[GGA-PBE] FeSn2 (Fmmm): density of states N(E) averaged over approximately E_F ± 0.4 eV = 0.551 states/eV per atom, largest on-site spin moment = 1.866 μB [lab value: FeSn2 (C16 (CuAl2 type), I4/mcm): ordered moment = 1.64 μB (for Fe, 5 K)]
[GGA-PBE] Cd₂PbP₂ (P-4m2), same cell size and shape as Mg₂PbP₂: bulk modulus K = 76 GPa